{"formula": "Na2GaBO4", "sg": "I-4", "xc": "DFT-HSE06", "conduction-band effective mass [m_0]": 0.44}
{"formula": "Cd2InSbO6", "sg": "R3", "xc": "DFT-PBEsol", "conduction-band effective mass [m_0]": 0.15}
{"formula": "orthorhombic NiSeO3", "sg": "#62", "case": "under biaxial strain of -3% in the (001) plane", "xc": "DFT-HSE06", "remark": "not the ground state", "conduction-band effective mass [m_0]": 1.18}
{"formula": "monoclinic MgPb3S4 (magnesium lead sulfide)", "sg": "#12", "case": "(001)-plane biaxial strain: +2%, cell clamped out of plane", "xc": "DFT (LDA)", "conduction-band effective mass [m_0]": 0.26}
{"formula": "rhombohedral LiScTi2O6 (lithium scandium titanium oxide)", "sg": "#146", "xc": "DFT-HSE06", "conduction-band effective mass [m_0]": 1.54}
{"formula": "LiCd2InSe4", "sg": "I-42m", "case": "-1.5% biaxial strain in the (001) plane", "xc": "vdW-DF", "conduction-band effective mass [m_0]": 0.15}
{"formula": "trigonal LaNiO6Br", "sg": "#149", "xc": "HISS", "remark": "not the ground state", "conduction-band effective mass [m_0]": 0.91}
{"formula": "Na3AlF6", "sg": "I4/mmm", "xc": "DFT (LDA)", "conduction-band effective mass [m_0]": 0.59}
{"formula": "C12H10Cl2HgN2O4", "sg": "P-1", "case": "-1.5% biaxial strain in the (001) plane", "xc": "DFT (LDA)", "conduction-band effective mass [m_0]": 4.49}
{"formula": "2H delafossite YCuO2", "case": "under biaxial strain of +1.2% in the (10-10) plane", "xc": "DFT-HSE06", "conduction-band effective mass [m_0]": 0.78}
{"formula": "Mg3Zn3S4Se2", "sg": "P3m1", "case": "+2% uniaxial strain along [1-100]", "xc": "DFT-HSE06", "conduction-band effective mass [m_0]": 0.21}
{"formula": "tetragonal CS2", "sg": "#136", "xc": "DFT (LDA)", "conduction-band effective mass [m_0]": 0.82}
{"formula": "cubic NaAg3HfTe4 (sodium silver hafnium telluride)", "sg": "#215", "case": "+2.4% axial strain in the [001] direction", "xc": "AK13", "conduction-band effective mass [m_0]": 1.70}
{"formula": "rhombohedral Mg2Zn5S5Se2", "sg": "#160", "xc": "DFT-PBEsol", "conduction-band effective mass [m_0]": 0.16}
{"formula": "hexagonal BaNiO3 (barium nickel oxide)", "sg": "#186", "case": "(10-10)-plane biaxial strain: +2%, cell clamped out of plane", "xc": "DFT-r2SCAN", "remark": "doubtful", "conduction-band effective mass [m_0]": 1.66}
{"formula": "monoclinic Cd5Be3S7Te", "sg": "#8", "xc": "DFT-r2SCAN", "conduction-band effective mass [m_0]": 0.22}
{"formula": "Na2SrSe2", "sg": "P-3m1", "xc": "mTASK", "conduction-band effective mass [m_0]": 0.68}
{"formula": "rhombohedral CdSnO3 (cadmium tin oxide)", "sg": "#167", "xc": "TASK", "conduction-band effective mass [m_0]": 0.22}
{"formula": "orthorhombic Li2InBS4", "sg": "#40", "xc": "DFT-PBEsol", "conduction-band effective mass [m_0]": 0.20}
{"formula": "tetragonal KMg4PAs2", "sg": "#123", "case": "at a pressure of 3 GPa", "xc": "DFT (LDA)", "conduction-band effective mass [m_0]": 0.35}
{"formula": "orthorhombic ordered In0.625Ga0.375As", "sg": "#25", "case": "Pmm2-type order, 38% pairs of dissimilar atoms", "xc": "DFT-r2SCAN", "remark": "doubtful: the gap is so narrow that the bands may be inverted", "conduction-band effective mass [m_0]": 0.02}
{"formula": "triclinic CaAg2TiSSe3", "sg": "#1", "xc": "DFT-PBEsol", "remark": "doubtful", "conduction-band effective mass [m_0]": 1.16}
{"formula": "triclinic C7H9NO2S", "sg": "#1", "case": "at a pressure of 3 GPa", "xc": "HSE06+D3", "conduction-band effective mass [m_0]": 1.66}
{"formula": "rhombohedral LuCuO2 (lutetium copper oxide)", "sg": "#166", "xc": "TPSS", "conduction-band effective mass [m_0]": 0.62}
{"formula": "monoclinic C5H5ClIP", "sg": "#11", "xc": "r²SCAN+D3(BJ)-ATM", "remark": "doubtful", "conduction-band effective mass [m_0]": 2.46}
{"formula": "trigonal MnN2O2", "sg": "#164", "xc": "r²SCAN+rVV10", "remark": "doubtful", "conduction-band effective mass [m_0]": 1.58}
{"formula": "monoclinic Al8C2S7O", "sg": "#8", "case": "under biaxial strain of -0.75% in the (010) plane", "xc": "MS-PBEl", "conduction-band effective mass [m_0]": 0.35}
{"formula": "cubic NaTaO3", "sg": "#221", "xc": "LDA (VWN)", "remark": "doubtful", "conduction-band effective mass [m_0]": 0.39}
{"formula": "In2Al3As3Sb2", "sg": "Imm2", "xc": "DFT-PBEsol", "conduction-band effective mass [m_0]": 0.05}
{"formula": "monoclinic ordered GeTe0.5S1.5", "sg": "#5", "case": "-0.5% axial strain in the [010] direction", "xc": "revTPSS", "conduction-band effective mass [m_0]": 0.44}
{"formula": "rhombohedral CH6BF4N3", "sg": "#160", "case": "at a pressure of 4 GPa", "xc": "rVV10", "conduction-band effective mass [m_0]": 2.17}
{"formula": "monoclinic C6H10S2", "sg": "#14", "xc": "HISS", "conduction-band effective mass [m_0]": 0.80}